B2GP-PLYP-D3(BJ)//ωB97X-D3(BJ) gives the gas-phase dissociative ionization e⁻ + SbCl2(OMe) → SbCl(OMe)⁺ + Cl + 2 e⁻ (remark: not checked against measurements) a thermodynamic threshold energy at 0 K of 11.05 eV.